First-principles data

ωB97X-D3(BJ) run on pre-reactive complex for gas-phase ligand exchange between WOF4 and SiH2Cl2 to form WOClF3 and SiH2ClF, calculated as a singlet finished: distance between the W and F atoms whose bond is broken in the reaction = 1.87 Å, Mayer bond order of the reaction's scissile W–F bond = 0.93, distance between the Si and Cl atoms whose bond is broken in the reaction = 2.08 Å, Mayer bond order of the reaction's scissile Si–Cl bond = 1.00, d(W–Cl) for the bond formed by the reaction = 2.89 Å, W-Cl Mayer bond order (bond formed by the reaction) = 0.22
ωB97X-D3(BJ) run on gas-phase insertion reaction of SiCl2 with WF6 giving W(SiCl2F)F5 finished: r(W–F) of the reacting bond in the first reactant = 1.84 Å, Mayer bond order of the reacting W-F bond in the first reactant = 1.09, q_Hirshfeld(W) in the first reactant = 0.99 e
PBE0-D3(BJ) run on gaseous WF(OH)5 finished: W-F bond length (central atom to ligand) = 1.899 Å, shortest W-O bond length (center to ligand) = 1.857 Å, longest center-to-ligand W-O distance = 1.927 Å, IAO charge on the central W = 2.17 e, QTAIM charge on the central W = 3.30 e
ωB97X-D3(BJ) run on intermediate minimum on the potential energy surface for the gas-phase ligand exchange WF6 + AlH(CH3)2 → WHF5 + Al(CH3)2F, spin singlet, original and newly formed bonds coexisting finished: distance between the W and F atoms whose bond is broken in the reaction = 2.14 Å, Mayer bond order of the reaction's scissile W–F bond = 0.42, distance between the Al and H atoms whose bond is broken in the reaction = 1.80 Å, Mayer bond order of the reaction's scissile Al–H bond = 0.26, d(W–H) for the bond formed by the reaction = 1.79 Å, W-H Mayer bond order (bond formed by the reaction) = 0.66
ωB97X-D3(BJ) run on gaseous WF5(OH), name: pentafluoro(hydroxo)tungsten finished: central atom–ligand distance d(W–F) = 1.846 Å, W–O interatomic distance = 1.832 Å, smallest angle between two W–F bonds at the same W atom = 87 °, ∠(F–W–F)_max = 179 °, smallest F–W–O valence angle = 89 °, max. bond angle F-W-O = 175 °
ωB97X-D3(BJ) run on protolysis transition state (WF6 + (CH3)2NNH2 → W(CH3N(CH3)NH)F5 + HF, gas phase), singlet pathway finished: length of the W-F bond being cleaved = 2.24 Å, Mayer bond order of the scissile tungsten–fluorine bond = 0.44, length of the H-N bond being cleaved = 1.24 Å, Mayer bond order of the scissile hydrogen–nitrogen bond = 0.47, W-N distance (forming bond) = 2.12 Å, Mayer bond order of the forming W-N bond = 1.21
ωB97X-D3(BJ) run on gas-phase reaction WF6 + SiH(NH2)3 → WHF5 + SiF(NH2)3, second reactant: a molecular model of a hydride on nitride; surface modeled: silicon nitride finished: r(W–F) of the reacting bond in the first reactant = 1.84 Å, Mayer bond order of the reacting W-F bond in the first reactant = 1.09, q_Hirshfeld(W) in the first reactant = 0.99 e, r(Si-H) for the reacting bond of reactant 2 = 1.49 Å, Si-H Mayer BO (reacting bond, reactant 2) = 0.95, Hirshfeld atomic charge q(Si) in the second reactant = 0.42 e
ωB97X-D3(BJ) run on gas-phase insertion reaction of SiF2 with WF6 giving W(SiF3)F5 finished: tungsten–fluorine distance across the broken bond in the product = 3.46 Å, Mayer bond order of the broken W-F bond in the product = 0.02, length of the newly formed W–Si bond in the product = 2.56 Å, Mayer bond order between the newly bonded W and Si atoms in the product = 0.90, length of the newly formed Si–F bond in the product = 1.58 Å, Mayer bond order between the newly bonded Si and F atoms in the product = 1.19